With r2SCAN+rVV10, we obtain for Hf–Al–La–Zr–O glass (16.5 at.% Hf, 9.3 at.% Al, 5.4 at.% La, 4.7 at.% Zr and 64.2 at.% O) (remark: a learned potential made the glass) a density d of 7.10 g/cm³.
With r2SCAN+rVV10, we obtain for Si–Ca–O–N glass (29.3 at.% Si, 13.2 at.% Ca, 28.7 at.% O and 28.7 at.% N) (remark: a learned potential made the glass) a density d of 2.85 g/cm³.
With r2SCAN+rVV10, we obtain for Si–B–O glass (24.9 at.% Si, 10.2 at.% B and 65 at.% O) (remark: a learned potential made the glass) a volumetric mass density of 2.101 g/cm³, a Young's modulus of 53.466 GPa, an avg. CN of cations of 3.702, a mean bond length of 1.561 Å and a formation energy of -2.856 eV/atom.
Calculations on glassy FeHfZrB (atomic ratio Fe:Hf:Zr:B = 57:13:10:20) with r2SCAN (remark: a learned potential made the glass) yield a density d of 8.61 g/cm³.
Calculations on GeAsTeS glass (atomic ratio Ge:As:Te:S = 19:32:21:28) with r2SCAN+rVV10 (remark: a learned potential made the glass) yield a volumetric mass density of 4.291 g/cm³, a Young's modulus of 21.276 GPa, an average coordination number Z of 2.713, a mean bond length of 2.442 Å and a formation energy of -0.051 eV/atom.
With r2SCAN+rVV10, we obtain for Ti–Te–O glass (11.7 at.% Ti, 21.7 at.% Te and 66.7 at.% O) (remark: a learned potential made the glass) a volumetric mass density of 5.003 g/cm³, a Young's modulus of 57.118 GPa, an avg. CN of cations of 4.547, a mean bond length of 1.936 Å and a formation energy of -1.861 eV/atom.
Calculations on GaGeSbTe glass (atomic ratio Ga:Ge:Sb:Te = 8:12:14:66) with r2SCAN+rVV10 (remark: a learned potential made the glass) yield a density d of 5.61 g/cm³.
With r2SCAN+rVV10, we obtain for Hf–Lu–Y–O glass (19.2 at.% Hf, 10.8 at.% Lu, 6.1 at.% Y and 63.8 at.% O) (remark: a learned potential made the glass) a volumetric mass density of 8.717 g/cm³, a Young's modulus of 140.139 GPa, an avg. CN of cations of 6.361, a mean bond length of 2.181 Å and a formation energy of -3.778 eV/atom.